First-principles data

At the GGA-PBE level, Ag6TeSe5 (P3m1) (-4.5% biaxial strain in the (0001) plane, other dimensions held) shows a density of states within about 0.4 eV of the Fermi energy of 0.338 states/eV per atom, a strain energy of 33.16 meV per atom and a half-trace of the in-plane stress tensor (compression negative) of -4.864 GPa. At the PET-OMAD-S (machine-learned potential) level, MoPAs (#36) shows a ΔE_f of -0.48 eV atom⁻¹.